Calculated properties

Mo diffusion along the Σ13 (31-40)[0001] symmetric tilt grain boundary in hcp Ru; DFT-PBEsol (remark: the same calculation in r2SCAN missed its lab check); segregation energy from the Ru lattice interior, most stable bulk site as reference (negative = stable segregation): -0.44 eV